## CoNi₄Ru₃ in #35
PBEsol+DMFT results
maximum PM-phase persistent d-shell moment: 0.617 μ_B
max. d-shell μ_inst: 1.604 μ_B
quasiparticle mass renormalization: 1.635

## Ti4RuCo4Ni in P4/mmm, -1.5% biaxial strain in the (001) plane
r2SCAN results
unit-cell edge length a: 2.970 Å
lattice parameter c: 14.05 Å
theoretical density: 7.862 g/cm^3
avg. NN distance rNN: 2.500 Å
shortest Ru nearest-neighbour distance: 2.617 Å
maximum first-shell Ru–neighbour separation r_max: 2.985 Å